First-principles data

B substituting for C in Si2CGe [P3m1] (1 in 9) was studied in rVV10, where its density of states within about 0.4 eV of the Fermi level equals 0.188 states/eV per atom.
A neutral interstitial N atom in hexagonal niobium disulphide (NbS2) [P63/mmc] (24-atom host supercell) was studied in PBE+D3(BJ) (remark: doubtful), where its density of states within about 0.4 eV of the Fermi level equals 0.465 states/eV per atom.
P substituting for C (site 4 of 4) in trigonal MoSi3C4 [P3m1] (substitution level 1/16) was studied in PBEsol, where its density of states within about 0.4 eV of the Fermi level equals 0.270 states/eV per atom.
tetragonal ordered Sn0.5Si0.5S2 [P-4m2] was studied in LDA, where its calculated widest gap near the Fermi level equals 1.010 eV and its calculated gap between filled and empty levels equals 1.010 eV.
Li2NbOsO6 [R-3] was studied in PBEsol (remark: doubtful), where its largest spin moment on one atom equals 1.202 μB.
Within LDA, a neutral vacancy on the Sn sublattice in rhombohedral Rb2Sn2O3 [R-3m] (28-atom host supercell) (remark: doubtful: the moment doesn't fit the electron count, so bands are partly filled on this k-mesh) is found to have a net spin moment of the cell of 0.822 μB and a largest spin moment on one atom of 0.070 μB.
The (010) surface of In2GaP2As [Imm2] (4.2 Å film) was studied in PBE+D3(BJ) (remark: doubtful: it includes the strain energy of another functional's geometry), where its surface energy equals 0.65 J/m2.
Within PBEsol+D3(BJ), rhombohedral B12AsP [R3m] is found to have an energy of formation of -0.22 eV/atom.
pyrite-type nickel disulfide was studied in LDA, where its density of states within about 0.4 eV of the Fermi level equals 0.701 states/eV per atom.
hcp titanium(0001) (t_film = 11.5 Å) was studied in MEAM (force field), where its surface energy equals 2.14 J/m2. In experiments on Ti (P63/mmc), the mean surface energy is 1.7 J/m².
The (11-20) surface of TiTaCAl [R3m] (9.2 Å film) was studied in optB88-vdW (remark: doubtful: it includes the strain energy of another functional's geometry), where its surface energy equals 2.63 J/m2.
An atomically thin sheet of boron arsenide (BAs) was studied in r2SCAN, where its ionization energy equals 5.09 eV.